Simulation summary

Task: estimate the r2SCAN+rVV10 result for trigonal Rb<sub>2</sub>PtC<sub>2</sub> [P-3m1].
Answer: calculated band gap 1.2 eV

Task: estimate the r2SCAN result for orthorhombic sodium iodate [Pnma].
Answer: density 4.45 g/cm³, energy above competing phases -95 meV/atom and cohesive energy 3.13 eV/atom
In experiments on NaIO3 (Pnma), the density is 4.28 g/cm³.

Task: estimate the r2SCAN+rVV10 result for rhombohedral CsRb<sub>2</sub>Au<sub>3</sub>Bi<sub>2</sub> [R-3m].
Answer: calculated band gap 1.1 eV

Task: estimate the r2SCAN result for Ba2NiAs2 [Ibam].
Answer: energy of formation -1.0 eV/atom

Q: What does HSEsol give for tetragonal NaLi<sub>2</sub>GaP<sub>2</sub> [I-42d]?
A: The net moment is 0.0 μB/atom.

Q: What does r2SCAN give for monoclinic Li<sub>4</sub>NiTeO<sub>6</sub> [C2/m]?
A: The largest atomic moment is 1.64 μB, the magnetisation is 0.00 T and the lead of parallel spins over the best other order is -3 meV per magnetic atom.

Q: What does r2SCAN give for cubic AgIrTe<sub>2</sub> [Fd-3m]?
A: The volume is 23 Å³/atom.

Task: estimate the r2SCAN result for orthorhombic NaFeS<sub>2</sub> [Pna2<sub>1</sub>].
Answer: energy of formation -0.9 eV/atom

Q: What does r2SCAN give for rhombohedral LiBe<sub>3</sub>O<sub>3</sub>F [R-3m]?
A: The net moment is 0.0 μB/atom.

Task: estimate the PBE result for GdNiZn [Pnma].
Answer: bulk modulus 82 GPa

Task: estimate the r2SCAN result for orthorhombic Ti<sub>3</sub>NiAl<sub>5</sub> [Imma].
Answer: volume 15 Å³/atom

Q: What does PBE give for BeAl2SeS3 [R-3m]?
A: The calculated band gap is 1.7 eV.

Task: estimate the r2SCAN+rVV10 result for Cs3Ag2AuBi2 [C2/m].
Answer: density 6.89 g/cm³, energy above competing phases 26 meV/atom and cohesive energy 2.57 eV/atom

Task: estimate the derived from the filling of voids (a learned potential's choice of filling) result for MnV2O7 [C2] (element: Mg).
Answer: capacity on filling it with Mg 183 mAh/g

Q: What does r2SCAN+rVV10 give for orthorhombic CsLiCd<sub>3</sub>Te<sub>4</sub> [C222]?
A: The volume is 34 Å³/atom.

Q: What does r2SCAN give for trigonal BaHg<sub>2</sub>Bi<sub>2</sub> [P-3m1]?
A: The shear modulus is 10 GPa and the Young's modulus is 27 GPa.